DFT results

According to DFT (PBEsol), B20 NiSi(001) (6.7 Å film) has a work function φ of 4.7 eV. In experiments on NiSi (Pnma), the work function is 4.82 eV.
At the rev-vdW-DF2 level, a sheet of MoSTe₃W [Pmc2₁] (2 layers) shows a ⟨d_NN⟩ of 2.574 Å, a separation of the outermost nuclei along the surface normal of 10.78 Å and a mean interlayer distance of 7.001 Å.
According to DFT (PBEsol), the point defect Hf_{Zr}× in a sheet of HfS₄Zr (36-atom cell) has a calculated widest band gap in the vicinity of the Fermi level of 1.033 eV and a calculated gap between the highest occupied and lowest unoccupied levels of 1.033 eV.
At the optB86b-vdW level, GeSiSn₂(110) [Imm2] (12.4 Å film, hydrogen-capped) shows a calculated band-gap energy of 0.6 eV.
At the BLYP level, a sheet of BN shows an IP of 5.5 eV.
According to SevenNet-l3i5 (machine-learned potential), NbO₄V [I4₁md] has a C44 of 41.58 GPa and a Poisson's ratio (Voigt–Reuss–Hill average) of 0.354.
At the DFT-LDA level, F substituting for O (4-fold site) in SrHfO3 [Imma] (8.33% F) shows a calculated widest band gap in the vicinity of the Fermi level of 3.945 eV and a calculated gap between the highest occupied and lowest unoccupied levels of 0.000 eV. Experiment gives undoped SrHfO3 (cubic perovskite, Pm-3m) a band gap of 6.1 eV.
According to DFT (r2SCAN), AlGaIn₂Sb₄(010) [Cm] (9.1 Å film) has a ⟨d_NN⟩ of 2.700 Å, a z_max − z_min of the slab's atomic positions of 7.461 Å and a minimum interatomic distance of 2.637 Å.
According to DFT (PBEsol), the point defect Al_{Sc}× in AlN₄Sc₃ [P-43m] (32-atom cell, from the pure elements) has a defect formation enthalpy ΔH_f of 0.7 eV.
According to DFT-LDA, AsAuCa₂ [Immm] (under -3% of biaxial strain in the (110) plane (on the ordered crystal's own axes)) has a calculated gap between the highest occupied and lowest unoccupied levels of 0.066 eV.
At the DFT (PBEsol) level, Ge₂InO₇Sc [C2] shows a direction-averaged hole mass m_h (harmonic mean) of 1.506 m_0 and a highest zone-center phonon frequency of the computed cell of 958.5 1/cm.
According to DFT (PBEsol), the (100) surface of ZnCl2 [Pna21] (6.4 Å film) has a surface energy of 0.1 J m⁻².
At the DFT (PBEsol) level, a sheet of As₂Bi₃Ge₃SbSe₁₂ (remark: doubtful) shows an IP of 4.9 eV.
According to DFT-LDA, Cl substituting for Te (7-fold site) in La7RuPdTe2 [Cm] (16.7% Cl) has a density of states within about 0.4 eV of the Fermi energy of 1.047 states/eV per atom.
At the PBE+D3(BJ) level, a sheet of 1T-Se₂Ti (1 layer) shows a formation enthalpy of -1.0 eV atom⁻¹.
At the DFT (r2SCAN) level, InMo₃Se₃ [P6₃/m] shows a lattice parameter a of 9.055 Å and a unit cell dimension c of 4.494 Å. Experiment gives InMo3Se3 (P63/m) a = 8.835, c = 4.492 Å (Tl2Mo6Se6 type, single crystal, X-ray diffraction).
According to DFT (r2SCAN), CHf₅N₄(110) [I4/m] (20.4 Å film) has a density of states within about 0.2 eV of the Fermi energy of 0.281 states/eV per atom.
According to hybrid DFT (HSE06), a sheet of GeSSeSn [Pm] (1 layer) (remark: doubtful) has an IP of 4.7 eV.
According to DFT-LDA, 2H-SiC [P63mc] has a calculated direct gap E_g,dir of 3.986 eV. In experiments on SiC (3C, F-43m), the smallest direct gap is 5.8 eV (X5v-X1c critical point transition, assigned with band calculation, reflectivity).
According to rSCAN, CGeO₂Si [C222₁] (remark: doubtful: it includes the strain energy of another functional's geometry) has an E_mix (ref. Ge₂CO₂ and Si₂CO₂, both I-4m2) of -10.55 meV/atom.
At the PBE+D3(BJ) level, the point defect W_{Nb}× in NbS₄W [P-6m2] (24-atom cell, from the pure elements) shows a defect formation enthalpy ΔH_f of 0.5 eV.
According to DFT (PBEsol), the point defect v_{N}× (site 2 of 4) in N₈Nb₅Ta₃ [Pm] (32-atom cell, from the pure elements) has a defect formation enthalpy ΔH_f of 3.1 eV.
According to DFT (PBE), the point defect Be_{Al} in AlGa₂Sb₃ [P3m1] (1 in 4) has a substitutional energy of 0.8 eV.
At the PET-MAD-S 1.6 (machine-learned potential) level, a sheet of alpha-GeSe (1 layer) (remark: doubtful: it includes the strain energy of another functional's geometry) shows a formation enthalpy of -0.1 eV atom⁻¹.
At the DFT (PBE) level, a neutral Bi-on-V antisite in Mg2BiVO6 [Pnma] (40-atom cell) shows a mean radial shift ⟨Δr⟩ of the defect's first neighbours (negative if inward) of 0.213 Å and a displacement d_max of the most displaced host atom of 0.661 Å.
According to DFT-LDA, AlCoCu(110) [I4mm] (10.0 Å film) has a density of states within about 0.2 eV of the Fermi energy of 0.771 states/eV per atom.
At the DFT (PBE) level, alpha-O₃W [P4/nmm] shows a G_Hill of 86.82 GPa, a modulus of elasticity (Hill average) of 216.0 GPa, a C11 of 326.2 GPa, a C12 of 180.8 GPa, a C13 of 78.13 GPa and a C44 of 54.64 GPa.
At the PBE+D4 level, a (010)-oriented surface of sinoite (N₂OSi₂) (5.5 Å film) shows an IP of 6.4 eV.
According to HSE06@PBE, wurtzite CdTe(10-10) (7.9 Å film) has an E_vac − E_CBM of 3.6 eV. Experimentally, CdTe (zinc blende, F-43m) has an electron affinity of 4.28 eV (300 K).
At the DFT (r2SCAN) level, γ-CMo(11-20) [P-6m2] (8.7 Å film) shows a work function φ of 4.3 eV. In experiments on CMo (phase not stated), the work function is 3.8 eV.
At the SevenNet-l3i5 (machine-learned potential) level, the (0001) surface of ScCd3 [P63/mmc] (9.6 Å film) shows a surface energy of 0.7 J m⁻².
At the DFT (PBEsol) level, BrClLi₂(110) [P4/mmm] (21.4 Å film) (remark: doubtful: it includes the strain energy of another functional's geometry) shows a surface energy of 0.2 J m⁻².